Computed values

## orthorhombic Pt<sub>4</sub>Pd<sub>3</sub>Rh in Immm
r2SCAN meta-GGA results
Rh 4d orbital occupancy per atom: 8.2
occupied Rh 4d band centre relative to E<sub>F</sub>: -2.39 eV
Pd 4d orbital occupancy per atom: 9.2
occupied Pd 4d band centre relative to E<sub>F</sub>: -2.71 eV
Pt 5d orbital occupancy per atom: 8.9
occupied Pt 5d band centre relative to E<sub>F</sub>: -3.35 eV

## tetragonal NbTaAg<sub>6</sub>Te<sub>8</sub> in P-4m2
r2SCAN+rVV10 results
electron DOS mass m<sub>de</sub>: 1.2 m₀
effective DOS N<sub>c</sub> (T = 300 K): 3.4e+19 per cm³
energy offset of the second conduction band from the first: 0.07 eV
effective mass of holes: 0.58 m₀
hole DOS effective mass: 1.4 m₀
valence band effective density of states N<sub>v</sub> at 300 K: 4e+19 per cm³

## tetragonal GaZn<sub>2</sub>Ir<sub>4</sub>Zr in P4/mmm
r2SCAN meta-GGA results
average Bader volume of Zr: 11.2 Å³
average Bader volume of Ir: 18.8 Å³
average Bader volume of Zn: 10.2 Å³
average Bader volume of Ga: 10.0 Å³

## NiF3 in R-3
HSE06 hybrid DFT results
calculated smallest direct band-gap energy E<sub>g</sub>,dir: 2.78 eV

## C20H18 in C2
r2SCAN+rVV10 results
electron DOS mass m<sub>de</sub>: 4.0 m₀
effective DOS N<sub>c</sub> (T = 300 K): 2e+20 per cm³
energy offset of the second conduction band from the first: 0.00 eV
effective mass of holes: 3.9 m₀
hole DOS effective mass: 6.7 m₀
valence band effective density of states N<sub>v</sub> at 300 K: 4.4e+20 per cm³

## tetragonal AlAu<sub>3</sub>Cu<sub>4</sub> in P4/mmm
r2SCAN meta-GGA results
calculated electronic band gap: 0.00 eV

## triclinic MnPS<sub>4</sub> in P-1
r2SCAN+rVV10 results
effective electron mass at 20° to the a direction: 0.45 m₀
effective mass of electrons at an angle of 19° to [111]: 0.81 m₀
effective mass of electrons at an angle of 23° to [01−1]: 5.2 m₀

## hexagonal Mn<sub>2</sub>Zr in P6<sub>3</sub>/mmc
r2SCAN meta-GGA results
Zr 4d orbital occupancy per atom: 3.3
occupied Zr 4d band centre relative to E<sub>F</sub>: -1.62 eV
Mn 3d orbital occupancy per atom: 5.6
occupied Mn 3d band centre relative to E<sub>F</sub>: -2.80 eV